DFT results

We ran DFT-PBEsol on Cu2InGaO4 in P-3m1 (+2% uniaxial strain along [0001]) and found that its average electron effective mass is 0.44 m_0. We ran DFT-r2SCAN on Au1 Co4 In1 Se8 in F4̄3m and found that its average electron effective mass is 0.45 m_0. When Hf1 O8 Si2 Zr1 in Pm is calculated with DFT-r2SCAN, the average electron effective mass is 2.09 m_0. When a two-dimensional (2D) nanosheet of Al2 S1 Se1 is calculated with PBE+D3(BJ) (remark: doubtful), the average electron effective mass is 0.53 m_0.